WC run on BaCuCoF₆ (space group C2, #5) finished: calculated gap between filled and empty levels = 0.196 eV
HSE06 run on AgCu₂BiF₈ (space group I4̄, #82) finished: calculated gap between filled and empty levels = 3.178 eV, largest spin moment on one atom = 0.826 μB
LDA run on In₂PBi (space group I4̄2d, #122), neutral In monovacancy (V(In)), 32 atoms/cell finished: calculated gap between filled and empty levels = 0.000 eV
r2SCAN0 run on Rb₂IrO₂F₄ (space group C2/m, #12) finished: calculated gap between filled and empty levels = 2.711 eV, largest spin moment on one atom = 0.380 μB
HSEsol run on stannite-type Cu₂CdSnTe₄ finished: calculated gap between filled and empty levels = 0.756 eV
r2SCAN run on SnGe10Si (space group P3m1), neutral Ge-on-Sn antisite, 48-atom cell finished: calculated gap between filled and empty levels = 0.000 eV
HSE06+D3(BJ) run on ordered HfSe₀.₅Te₁.₅ (space group P3̄m1, #164), neutral Hf self-interstitial (Hfᵢ), 36 atoms/cell finished: calculated gap between filled and empty levels = 0.000 eV
HSE06 run on W₉TlSi₁₇ (space group C2, #5) finished: calculated gap between filled and empty levels = 0.000 eV
HSE06 run on BaTi₂Nb₂O₆ (space group P4/mmm, #123) finished: calculated gap between filled and empty levels = 0.000 eV
SOGGA run on Mg₂SiO₄ (space group P3̄m1, #164), Mn on the Si site (Mn(Si)), substituted fraction x = 1/6 finished: calculated gap between filled and empty levels = 0.595 eV
HSE06 run on Fr₂Na₃Br₅ (space group C2/m, #12), neutral O at an interstitial site (Oᵢ), 30 atoms/cell finished: calculated gap between filled and empty levels = 2.690 eV, net spin moment of the cell = 2 μB, largest spin moment on one atom = 1.542 μB
r2SCAN run on ordered In₀.₅Ga₀.₃₇₅Al₀.₁₂₅Sb (space group Pm, #6), Si on the Ga site (Si(Ga)) (site 1 of 3), substituted fraction x = 1/6 finished: calculated gap between filled and empty levels = 0.000 eV
vdW-DF3-opt1 run on In3AlN2P2 (space group Amm2) finished: calculated gap between filled and empty levels = 0.000 eV
HSE06 run on ordered ZnSnAs₁.₅Sb₀.₅ (space group C2, #5), Au on the Zn site (Au(Zn)), substituted fraction x = 1/8 finished: calculated gap between filled and empty levels = 0.000 eV
HSE06 run on In₅Ga₂P₅As₂ (space group Imm2, #44), Te on the As site (Te(As)) (next to 4 In), substituted fraction x = 1/4 finished: calculated gap between filled and empty levels = 0.000 eV
SCAN+rVV10 run on In₂Ga₄As₅Sb (space group Pm, #6) finished: calculated gap between filled and empty levels = 0.000 eV
PBEsol run on ordered Sn₀.₁₈₇₅Ge₀.₆₈₇₅Si₀.₁₂₅ (space group P3m1, #156) finished: calculated gap between filled and empty levels = 0.000 eV
PBEsol run on ordered GaP₀.₅As₀.₂₅Sb₀.₂₅ (space group Pm, #6), neutral Ga monovacancy (V(Ga)) (next to 3 P and 1 Sb), 32 atoms/cell finished: calculated gap between filled and empty levels = 0.000 eV
MS0 run on Pb3SnSe3Te (space group Amm2), neutral Te-on-Se antisite (next to 5 Pb and 1 Sn), 32-atom cell (remark: doubtful: the cells may differ in a second way, such as a distortion that only some of them made, so their differences needn't come from the stated change) finished: calculated gap between filled and empty levels = 0.113 eV
r2SCAN run on rock salt SnSe (space group Fm3̄m, #225), Co on the Sn site (Co(Sn)), substituted fraction x = 1/16 finished: calculated gap between filled and empty levels = 0.000 eV
r2SCAN run on CsCr₅Se₈ (space group C2/m, #12), neutral Se monovacancy (V(Se)) (site 4 of 4), 28 atoms/cell finished: calculated gap between filled and empty levels = 0.000 eV
DD-r2SCANH run on AgZn₂InS₄ (space group I4̄2m, #121), Sb on the Zn site (Sb(Zn)), substituted fraction x = 1/10 finished: calculated gap between filled and empty levels = 1.288 eV, net spin moment of the cell = 1 μB, largest spin moment on one atom = 0.333 μB
r2SCAN run on In₃Al₃As₅Sb (space group P3m1, #156), neutral As monovacancy (V(As)) (site 3 of 5), 36 atoms/cell (remark: doubtful: the moment doesn't fit the electron count, so bands are partly filled on this k-mesh) finished: calculated gap between filled and empty levels = 0.000 eV
BEEF-vdW run on FeGa₃ (space group P4₂/mnm, #136), Ta on the Fe site (Ta(Fe)), substituted fraction x = 1/8 (remark: doubtful: the moment doesn't fit the electron count, so bands are partly filled on this k-mesh) finished: calculated gap between filled and empty levels = 0.000 eV